Computed values

Formula & Case & Functional & Isotropic ⁹Be hyperfine coupling a [MHz] & Axial ⁹Be hyperfine coupling b (A∥ = a + 2b) [MHz] & Quadrupole coupling eQVzz/h of ⁹Be [MHz] & Net spin on the atom (in its Voronoi cell) [electrons] \\
\hline
beta-Ga2O3 & Be-In pair (Be_Ga–In_Ga), charge 0, spin 1/2, on the Ga site with 4 O at a mean 1.84 Å and the Ga site with 6 O at a mean 2.00 Å, about C1 symmetry, nucleus: Be with 4 O at 1.61 to 1.84 Å, part of the defect, 1.84 Å from the atom with the most spin & PBEsol on HSE06 geometries & 2.62 & -0.71 & 0.83 & -0.007 \\